At the N12 level, SrCaAl4Pt2Pb2 in Amm2 shows a D(E) averaged from about 0.4 eV below to about 0.4 eV above E$_F$ of 0.354 states/eV per atom and an energy relative to the composition-weighted average of SrAl$_2$PtPb and CaAl$_2$PtPb in their I4mm forms of 5.881 meV/atom. At the r2SCAN level, Ni2Co3Pd in P-6m2 (-1% biaxial strain in the (11-20) plane) shows a D(E) averaged from about 0.2 eV below to about 0.2 eV above E$_F$ of 0.923 states/eV per atom, a spin polarization ratio near the Fermi energy of -69.99 %, a largest atomic spin magnetic moment of 2.033 μ_B, an energy difference ΔE with respect to the unstrained lattice of 2.213 meV/atom and a ⟨σ$_∥$⟩ (tension positive) of -3.162 GPa. According to LDA, In4 Sr1 in No. 139 has a D(E) averaged from about 0.2 eV below to about 0.2 eV above E$_F$ of 0.255 states/eV per atom. At the TPSS level, Cs2SF4Cl2 in I4/m (on the lattice of Cs2SeF4Cl2) shows a calculated bandgap energy of 2.3 eV.